Ba$_3$SeTe$_2$ [Immm, No. 71]; r2SCAN meta-GGA (remark: doubtful); m$_e$* 0.41 m₀
CsAlS$_2$ [C2/c, No. 15]; r2SCAN meta-GGA; hole effective mass (harmonic mean over directions) 1.925 m₀